First-principles data

[transition-state theory on optB88-vdW//r2SCAN+rVV10] clean (110) surface of tungsten, reaction MoO2(acac)2 → C10H13MoO6* + H* (by C-H scission; MoO2(acac)2 = bis(acetylacetonato)dioxomolybdenum) at a full inhibitor layer of aniline (bound by aniline → C6H6N* + ½ H2; 2.7 per nm²), 10 Pa gas pressure, 1.48 nm² cell (remark: not checked against measurements; with estimated vibrations): base-10 logarithm of the unimolecular rate constant from the adsorbed state in s⁻¹ at 250 °C = -7.0
[rev-vdW-DF2//r2SCAN+rVV10] pristine TiN(100), reaction MoO2Cl2 → MoO2Cl* + Cl* at a full inhibitor layer of 1,3-diisopropylimidazol-2-ylidene (bound by IiPr → C9H15N2* + ½ H2; 1.7 per nm²), less one molecule per cell,, in-plane cell area 1.78 nm² (remark: not checked against measurements; its electronic state is in doubt): saddle-point energy relative to the isolated reactants = -3.52 eV, activation barrier from the adsorbed state = 0.87 eV, transition-state destabilization by the inhibitor (positive if raised), inhibited minus uninhibited surface at their respective best sites = -0.27 eV, reaction energy with the products still adsorbed, referenced to the separated reactants = -3.79 eV
[transition-state theory on optB88-vdW//r2SCAN+rVV10] amorphous MoO3 with 4.1 OH per nm² (a model of molybdenum's native oxide), carrying the product of O-H* + Ru(tmm)(CO)3 → O-Ru(CO)3(tmm·H)*, H2 adsorbed, 10 Pa gas pressure, 1.46 nm² cell (remark: not checked against measurements; one patch of a glass that a learned potential made): log10 θ_eq of the intact molecule at 250 °C, neglecting reactions = -6.1
[transition-state theory on optB88-vdW//r2SCAN+rVV10] GaN(0001) with 3/4 ML OH and 1/4 ML H₂O on the top-layer Ga atoms, MoO2Cl2 adsorbed, in-plane cell area 1.05 nm² (remark: not checked against measurements; includes a rearrangement of the surface; the polar slab has an unscreened field; the slab has a lower form): activation energy for molecular desorption from the Arrhenius equation at 250 °C = 1.25 eV, log10(k_des/s⁻¹) for molecular desorption at 150 °C = 4.7, log10(k_des/s⁻¹) for molecular desorption at 250 °C = 7.6, log10(k_des/s⁻¹) for molecular desorption at 350 °C = 9.5, log10(k_des/s⁻¹) for molecular desorption at 450 °C = 10.9
[transition-state theory on optB88-vdW//r2SCAN+rVV10] clean (0001) surface of ruthenium, reaction Hf(NMe2)4 → C8H23HfN4* + H* (by C-H scission; Hf(NMe2)4 = tetrakis(dimethylamido)hafnium) at a full inhibitor layer of (dimethylamino)dimethyl(octyl)silane (bound by SiMe2(nOct)(NMe2) → SiC12H28N* + ½ H2; 1.9 per nm²), less one molecule per cell,, 10 Pa gas pressure, 1.57 nm² cell (remark: not checked against measurements; an unconfirmed saddle; the inhibitors move aside, over an unknown barrier; the reference layer relaxed to a lower form; with estimated vibrations): Arrhenius activation energy of the surface reaction starting from the adsorbed state at 250 °C = 0.60 eV, base-10 logarithm of the unimolecular rate constant from the adsorbed state in s⁻¹ at 250 °C = 2.8, log10 of the reverse rate constant in s⁻¹ at 250 °C = 10.1, log10 of the reactive sticking coefficient at 250 °C = -5.0
[transition-state theory on r2SCAN+rVV10] bare C54-TiSi2(001), tricarbonyl(trimethylenemethane)ruthenium adsorbed on a full inhibitor layer of bis(dimethylamino)dimethylsilane (bound by SiMe2(NMe2)2 → SiC4H12N* + C2H6N*; 1.3 per nm²), 1.57 nm² cell, gas at 10 Pa (remark: not checked against measurements; the adsorbed molecule has taken so much charge that it has all but reacted; the slab has a lower form; with estimated vibrations): log10 θ_eq of the intact molecule at 250 °C, neglecting reactions = -0.1
[rev-vdW-DF2//r2SCAN+rVV10] a-SiO₂ slab with 4.1 surface OH per nm², reaction O-H* + Ru(EtCp)2 → O-Ru(EtCp)* + EtCpH (Ru(EtCp)2 = bis(ethylcyclopentadienyl)ruthenium) at a full inhibitor layer of phenylphosphonic acid (bound by PhPO3H2 + OH* → PC6H6O3* + H2O; 3.4 per nm²), less one molecule per cell,, in-plane cell area 1.45 nm² (remark: not checked against measurements; from a constrained structure, not a true saddle; one patch of a glass that a learned potential made; the slab has a lower form): saddle-point energy relative to the isolated reactants = 1.79 eV, activation barrier from the adsorbed state = 2.54 eV
[HSE06-D3(BJ)//r2SCAN+rVV10] amorphous HfO2 with 6.7 OH per nm², reaction GaCl3 → GaCl2* + Cl*, 1.19 nm² cell (remark: not checked against measurements; one patch of a glass that a learned potential made; other bonds change too): reaction energy with the products still adsorbed, referenced to the separated reactants = -2.21 eV
[r2SCAN+rVV10] a-TiO₂ slab with 4.1 surface OH per nm², reaction O-H* + TiCl4 → O-TiCl3* + HCl at a full inhibitor layer of acetylacetone (enol) (bound by Hacac + OH* → C5H7O2* + H2O; 2.0 per nm²), in-plane cell area 1.46 nm² (remark: not checked against measurements; one patch of a glass that a learned potential made): overall energy change of reaction from isolated reactants to isolated products = -0.21 eV
[r2SCAN+rVV10] 4H-SiC(0001), with one OH on each top Si atom, tetrakis(tert-butoxo)hafnium adsorbed, 1.80 nm² cell (remark: on the hexagonally stacked one of this polytype's two terraces): adsorption-induced change in cell dipole moment, positive with the positive end outward = 0.02 e Å, ZPE correction to the adsorption energy = 0.04 eV, ΔS_ads (harmonic, 250 °C, 1 bar) = -221 J/(mol K)
[r2SCAN+rVV10] bare CoSi₂(111) with the surface stacking sequence Si/Co/Si, reaction Hf(NMe2)4 → Hf(NMe2)3* + NMe2* (Hf(NMe2)4 = tetrakis(dimethylamido)hafnium) at a full inhibitor layer of butanethiol (bound by BuSH → C4H9S* + H*; 3.6 per nm²), less one molecule per cell,, in-plane cell area 1.10 nm² (remark: not checked against measurements): reaction energy with the products still adsorbed, referenced to the separated reactants = 0.10 eV
[transition-state theory on r2SCAN+rVV10] clean (111) surface of copper, reaction RuO4 → RuO3* + O* at a full inhibitor layer of butyl(dimethylamino)dimethylsilane (bound by SiMe2(nBu)(NMe2) → SiC8H20N* + ½ H2; 1.3 per nm²), 10 Pa gas pressure, 1.48 nm² cell (remark: not checked against measurements; with estimated vibrations): Arrhenius activation energy of the surface reaction starting from the adsorbed state at 250 °C = 1.11 eV, log10 of the prefactor of the reaction from the adsorbed state in s⁻¹ at 250 °C = 13.2, base-10 logarithm of the unimolecular rate constant from the adsorbed state in s⁻¹ at 250 °C = 2.5, log10 of the reverse rate constant in s⁻¹ at 250 °C = 11.0, log10(r_fwd / s⁻¹) per site at 250 °C, reverse reaction neglected = 2.5